Calculated properties

Crystal, System, Theory, Remark, Result
CH3OH* → CH3O* + H* on Rh(111) precovered with 11.9 O/nm², 1.01 nm² cell, rev-vdW-DF2, this method missed its lab check on clean surfaces' barriers, "reaction barrier measured from the adsorbed reactant 1.44 eV; reverse reaction barrier with respect to separately adsorbed products 0.29 eV; apparent activation barrier, referenced to the gas-phase reactant 0.65 eV; change in apparent activation energy relative to the clean surface, both measured from the gas phase 0.50 eV"
decomposition of surface-bound CF2O to surface-bound CFO and fluorine adatom on Ir(100), -, r2SCAN+rVV10//rev-vdW-DF2, the same calculation in rev-vdW-DF2 missed its lab check, "reaction barrier measured from the adsorbed reactant 0.03 eV; apparent activation barrier, referenced to the gas-phase reactant -0.86 eV"
the reaction HCOOH* → COOH* + H* on Ru(0001) precovered with 2.9 CH2CHCH2 per nm², 1.02 nm² cell, r2SCAN+rVV10//rev-vdW-DF2, the same calculation in rev-vdW-DF2 missed its lab check on clean surfaces' barriers, "reaction barrier measured from the adsorbed reactant 0.09 eV; reverse reaction barrier with respect to separately adsorbed products 1.09 eV; change in apparent activation energy relative to the clean surface, both measured from the gas phase 0.08 eV"
(CH3)2NNH2* → N(CH3)2* + NH2* on Mo(110) precovered with 8.0 Cl atoms/nm², 1.12 nm² cell, r2SCAN+rVV10//rev-vdW-DF2, "the same calculation in rev-vdW-DF2 missed its lab check on clean surfaces' barriers; the layer rearranges into a higher form than its reference, and a lower one may exist; the barrier may be too high, as the path starts above the reactants' lowest state", reaction barrier measured from the adsorbed reactant 0.78 eV